Computed values

Q: What does DFT-r2SCAN give for an As substitutional on Se (AsSe) in orthorhombic CsHg2InSe4 (I222, #23) (1 in every 16 substituted)?
A: The substitution energy is 1.70 eV.

Task: estimate the BEEF-vdW result for Pd substituting for Ir (site 1 of 2) in BaIr (P63/mmc) (1 in 16) (remark: doubtful: it includes the strain energy of another functional's geometry).
Answer: substitution energy -0.54 eV